DFT results

At the r²SCAN+rVV10 level, AuInSe2 in P-421m shows a hole eff. mass (ab plane) of 1.2 m_0 and an effective hole mass along the crystallographic c axis of 0.83 m_0.
At the r²SCAN level, Ag2ZnSnS4 in I-4 shows a hole eff. mass (ab plane) of 1.1 m_0 and an effective hole mass along the crystallographic c axis of 0.54 m_0.
At the r²SCAN+rVV10 level, C12H32Se2Si4 in P-1 shows a hole effective mass along the b axis of 2.4 m_0.
At the r²SCAN level, LuAlO3 in Imma shows an effective mass of holes in the a direction of 0.90 m_0, an effective hole mass along the crystallographic c axis of 2.9 m_0 and a hole effective mass along the b axis of 6.2 m_0.
At the r²SCAN level, monoclinic Ca5 Ge2 N6 in C2/m shows a hole effective mass along the b axis of 1.3 m_0, a m* of holes at 24° from the normal to (100) of 2.1 m_0 and an effective mass of holes in a direction inclined at 2° to [10−1] of 6.9 m_0.
At the r²SCAN level, orthorhombic cesium potassium plutonium oxide Cs4KPu3O12 in Immm shows a hole effective mass along the b axis of 2.2 m_0, an effective hole mass along the crystallographic c axis of 14 m_0 and an effective mass of holes in the a direction of 36 m_0.
At the r²SCAN+rVV10 level, monoclinic thulium iodide TmI3 in C2/m shows a hole effective mass at 19 degrees from the direction perpendicular to the ab plane of 0.68 m_0, a hole eff. mass (19° from a) of 1.7 m_0 and a hole effective mass along the b axis of 3.4 m_0.
According to r²SCAN+rVV10, CsPbLaO3 in P21/m has an effective mass of holes in a direction inclined at 13° to [101] of 4.4 m_0, a hole effective mass along the b axis of 6.4 m_0 and an effective mass of holes in a direction inclined at 2° to [10−1] of 7.6 m_0.
According to r²SCAN+U+rVV10, monoclinic cesium potassium iron iodide CsKFe2I8 in C2/m has a hole effective mass along the b axis of 0.47 m_0, a valence-band hole effective mass at an angle of 5° to c of 7.4 m_0 and a m* of holes at 5° from the normal to (100) of 18 m_0.
According to r²SCAN+rVV10, triclinic C16H15ClN2O2S in P-1 has an effective mass of holes in a direction inclined at 8° to [1−10] of 15 m_0 and an effective mass of holes in a direction inclined at 9° to [110] of 38 m_0.
At the r²SCAN+rVV10 level, monoclinic magnesium indium fluoride Mg3In2F8 in C2/m shows a hole effective mass along the b axis of 0.80 m_0, a valence-band hole effective mass at an angle of 21° to c of 1.4 m_0 and an effective mass of holes in a direction inclined at 19° to [101] of 8.3 m_0.
According to r²SCAN, CuPtTeO6 in C2/c has a hole effective mass along the b axis of 2.0 m_0, a hole effective mass at 13 degrees from the direction perpendicular to the ab plane of 2.7 m_0 and a hole eff. mass (13° from a) of 4.5 m_0.
According to r²SCAN+rVV10, rhombohedral Cl1 H1 Se1 Ti1 in R3m has a hole eff. mass (ab plane) of 0.74 m_0 and an effective hole mass along the crystallographic c axis of 1.5 m_0.
According to r²SCAN+rVV10, C5H4INO in Pna21 has an effective hole mass along the crystallographic c axis of 4.4 m_0 and an effective mass of holes in the a direction of 20 m_0.
According to r²SCAN, barite-type CaSO4 in Pnma has a hole effective mass along the b axis of 2.3 m_0, an effective hole mass along the crystallographic c axis of 11 m_0 and an effective mass of holes in the a direction of 20 m_0.
According to r²SCAN+rVV10, Tl4CeSe4 in C2/m has a hole effective mass along the b axis of 0.60 m_0, a hole eff. mass (2° from a) of 1.1 m_0 and a hole effective mass at 2 degrees from the direction perpendicular to the ab plane of 9.4 m_0.
At the r²SCAN+rVV10 level, orthorhombic calcium bismuth sulfide Ca4BiS2 in Cmcm shows a hole effective mass along the b axis of 1.1 m_0, an effective hole mass along the crystallographic c axis of 1.6 m_0 and an effective mass of holes in the a direction of 3.1 m_0.
At the r²SCAN level, monoclinic lanthanum rhodium oxide La4Rh4O11 in Pm shows a hole effective mass along the b axis of 0.098 m_0, a hole eff. mass (8° from a) of 3.6 m_0 and a hole effective mass at 8 degrees from the direction perpendicular to the ab plane of 8.7 m_0.
According to r²SCAN+rVV10, monoclinic ordered PbBr1.5Cl0.5 in C2/m has a valence-band hole effective mass at an angle of 12° to c of 2.6 m_0, a hole effective mass along the b axis of 3.0 m_0 and a m* of holes at 12° from the normal to (100) of 7.2 m_0.
According to r²SCAN+rVV10, triclinic C10H7F3O3 in P-1 has an effective hole mass along a direction 2 degrees from the crystallographic b axis of 3.2 m_0.
At the r²SCAN level, NaLiScF5 in C2/c shows a m* of holes at 10° from the normal to (100) of 4.6 m_0, a hole effective mass along the b axis of 7.1 m_0 and a valence-band hole effective mass at an angle of 10° to c of 12 m_0.
At the r²SCAN+rVV10 level, Ag2BeSnSe4 in I-42m shows a hole eff. mass (ab plane) of 0.66 m_0 and an effective hole mass along the crystallographic c axis of 0.68 m_0.
According to r²SCAN+rVV10, monoclinic thallium lanthanum erbium telluride Tl3LaEr2Te6 in C2/m has a hole effective mass at 2 degrees from the direction perpendicular to the ab plane of 0.18 m_0 and an effective mass of holes in the plane normal to that direction of 0.30 m_0.
At the r²SCAN level, orthorhombic Mg1 O4 P1 Rb1 in Pnma shows a hole effective mass along the b axis of 1.9 m_0, an effective hole mass along the crystallographic c axis of 2.1 m_0 and an effective mass of holes in the a direction of 50 m_0.